DFT results

| compound | symmetry | case | functional | remark | result |
|---|---|---|---|---|---|
| monoclinic Al₃B₅As₈ | Pm, #6 | pressure: 2 GPa | rev-vdW-DF2 | - | density of electronic states g(E) within roughly 0.4 eV on either side of the Fermi level 0.195 states/eV per atom |
| Sb2PI | P3m1 | - | optB86b-vdW | - | density of electronic states g(E) within roughly 0.4 eV on either side of the Fermi level 0.437 states/eV per atom |
| Mg2ScV | Pmmm | spins alternating (100) planes | PBE | - | density of electronic states g(E) within roughly 0.4 eV on either side of the Fermi level 0.887 states/eV per atom; highest spin moment of any atom 2.506 μ_B; relative energy vs. FM start -90.67 meV per V atom |
| orthorhombic ordered TiGe₀.₅Si₁.₅ | C222, #21 | - | LDA (VWN) | - | density of electronic states g(E) within roughly 0.4 eV on either side of the Fermi level 0.374 states/eV per atom |
| trigonal TaSi₅C₆ | P3m1, #156 | under biaxial strain of +3% in the (0001) plane, other dimensions fixed | GFN1-xTB (tight binding) | - | density of electronic states g(E) within roughly 0.4 eV on either side of the Fermi level 0.223 states/eV per atom; strain energy Es 29.13 meV/atom; average in-plane stress (tensile positive) 12.49 GPa |
| monoclinic Cu₄BiAs₃S₄ | Pm, #6 | under biaxial strain of +1.6% in the (001) plane, other dimensions fixed | RPBE+D3 | doubtful: the average over energy may be far from the value at the Fermi level itself, and can even change the other way | density of electronic states g(E) within roughly 0.4 eV on either side of the Fermi level 0.122 states/eV per atom |
| monoclinic AgAlSb₄O₁₂ | P2/m, #10 | - | PBE | doubtful | density of electronic states g(E) within roughly 0.4 eV on either side of the Fermi level 0.061 states/eV per atom |
| trigonal ordered PtS₀.₅Se₁.₅ | P3m1, #156 | - | PBE+D3(BJ) | - | density of electronic states g(E) within roughly 0.4 eV on either side of the Fermi level 0.226 states/eV per atom; energy relative to the P3̄m1 ordering with 25% unlike pairs -1.645 meV/atom |
| cubic Mn₄GeS₈ | F4̄3m, #216 | - | PBE | - | density of electronic states g(E) within roughly 0.4 eV on either side of the Fermi level 0.365 states/eV per atom; spin polarisation of the electronic states near the Fermi level 24.65 %; highest spin moment of any atom 0.973 μ_B |
| tetragonal Ti-Nb-Mo-Co compound TiNb₂MoCo₈ | P4̄m2, #115 | biaxial ε∥ = +1%, (100) plane | PBE | - | density of electronic states g(E) within roughly 0.4 eV on either side of the Fermi level 1.587 states/eV per atom; spin polarisation of the electronic states near the Fermi level -14.70 %; highest spin moment of any atom 0.671 μ_B; strain energy Es 2.598 meV/atom; average in-plane stress (tensile positive) 3.674 GPa |
| trigonal bismuth telluride (Bi₂Te) | P3̄m1, #164 | biaxial ε∥ = +0.75%, (0001) plane | PBE | doubtful | density of electronic states g(E) within roughly 0.4 eV on either side of the Fermi level 0.547 states/eV per atom |
| MgTi2O4 | Fd-3m | -2.4% biaxial strain in the (001) plane | PBE+D2 | - | density of electronic states g(E) within roughly 0.4 eV on either side of the Fermi level 0.567 states/eV per atom; strain energy Es 7.632 meV/atom; average in-plane stress (tensile positive) -4.762 GPa |
| tetragonal niobium zirconium tin oxide (NbZrSn₂O₈) | P4̄m2, #115 | - | optB88-vdW | doubtful | density of electronic states g(E) within roughly 0.4 eV on either side of the Fermi level 0.248 states/eV per atom |
| orthorhombic Mn-Fe-Pt-Ni compound MnFe₂PtNi₈ | Pmm2, #25 | - | r2SCAN | - | density of electronic states g(E) within roughly 0.4 eV on either side of the Fermi level 0.524 states/eV per atom; spin polarisation of the electronic states near the Fermi level -40.73 %; highest spin moment of any atom 3.601 μ_B |
| monoclinic ZrSi₅C₂Ge₄ | Cm, #8 | - | PBEsol | doubtful | density of electronic states g(E) within roughly 0.4 eV on either side of the Fermi level 0.112 states/eV per atom |
| hexagonal zirconium aluminum carbide (Zr₃AlC₂) | P6₃/mmc, #194 | lattice parameters set to Ti₃AlC₂ values | r2SCAN+rVV10 | - | density of electronic states g(E) within roughly 0.4 eV on either side of the Fermi level 0.366 states/eV per atom |
| orthorhombic Co₄S₅F₃ | Imm2, #44 | - | PBE | - | density of electronic states g(E) within roughly 0.4 eV on either side of the Fermi level 0.642 states/eV per atom; spin polarisation of the electronic states near the Fermi level 3.28 %; highest spin moment of any atom 1.418 μ_B |
| tetragonal Ir-In compound IrIn₃ | P4₂/mnm, #136 | - | LDA | - | density of electronic states g(E) within roughly 0.4 eV on either side of the Fermi level 0.302 states/eV per atom |
| orthorhombic MoReS₂Te₂ | Imm2, #44 | biaxial ε∥ = +1%, (010) plane | PBEsol | - | density of electronic states g(E) within roughly 0.4 eV on either side of the Fermi level 0.398 states/eV per atom; strain energy Es 1.697 meV/atom; average in-plane stress (tensile positive) 1.208 GPa |
| orthorhombic CuInSiO₄ | I2₁2₁2₁, #24 | pressure: 3 GPa | PBEsol | - | density of electronic states g(E) within roughly 0.4 eV on either side of the Fermi level 0.393 states/eV per atom |
| orthorhombic ordered Ti₅Ge₂.₅Si₀.₅ | Amm2, #38 | - | PBE | - | density of electronic states g(E) within roughly 0.4 eV on either side of the Fermi level 0.709 states/eV per atom |
| Hf2ZrNbO8 | Pmm2 | +1% uniaxial strain along [100] | r2SCAN | doubtful | density of electronic states g(E) within roughly 0.4 eV on either side of the Fermi level 0.255 states/eV per atom |
| rhombohedral tungsten iridium oxide (WIr₃O₈) | R3̄, #148 | under biaxial strain of +2.4% in the (0001) plane, other dimensions fixed | WC | - | density of electronic states g(E) within roughly 0.4 eV on either side of the Fermi level 0.321 states/eV per atom |
| rhombohedral ruthenium cobalt silicide (RuCo₃Si₈) | R3̄m, #166 | +2.4% uniaxial strain parallel to [11̄00] | LDA | - | density of electronic states g(E) within roughly 0.4 eV on either side of the Fermi level 0.381 states/eV per atom |